DFT results

Calculations on tetragonal Al2ZnCu3 (P4/mmm, tetragonal) with PBEsol yield a volume per atom of 13 Å³/atom.
Calculations on tetragonal ordered In0.2Al0.8P0.4As0.6 (I-4m2, tetragonal) with r2SCAN yield a hole effective mass mh* harmonically averaged over directions of 0.300 m_e, an arithmetic mean of the Voigt and Reuss shear moduli of 42.99 GPa, a polycrystalline Young's modulus (Hill) of 108.8 GPa, a c11 of 144.3 GPa and a c12 of 31.01 GPa.